r2SCAN-D4//ωB97X-D3(BJ) gives the vapor-phase conversion of HfF4 to Hf(N(CH3)2)F3 by protonolysis with HN(CH3)2 (byproduct HF) (remark: the same calculation in ωB97M-V missed its lab check on transition metals' reaction enthalpies) a reaction enthalpy at 298 K of 105.7 kJ/mol.
PW6B95-D3(BJ)//ωB97X-D3(BJ) gives the gas-phase proton-transfer reaction Ga(CH3)2(OH) + H2O → Ga(CH3)(OH)2 + CH4 a reaction enthalpy at 298 K of -78.2 kJ/mol.